Task: estimate the DD-PBE0 on HSE06 geometries result for Pt in an interstitial position (Pt$_{i}$) in 4H-SiC (4H polytype, charge +1, spin 1/2, about C1 symmetry, nucleus: C with 4 Si at 1.80 to 1.90 Å, 2.84 Å from the atom with the most spin).
Answer: isotropic HFCC for ¹³C 20.7 MHz, b(¹³C) (where A∥ = a + 2b) 5.08 MHz and Voronoi atomic spin population ρ 0.045 electrons

Q: What does DD-PBE0 on HSE06 geometries give for Ti on C's site in C in Fd-3m (charge +1, spin 1/2, about C1 symmetry, nucleus: C with 4 C at 1.52 to 1.55 Å, 3.86 Å from the atom with the most spin, the lower in isotropic coupling's size of 2 such)?
A: The isotropic HFCC for ¹³C is 12.8 MHz, the b(¹³C) (where A∥ = a + 2b) is 3.90 MHz and the Voronoi atomic spin population ρ is 0.027 electrons.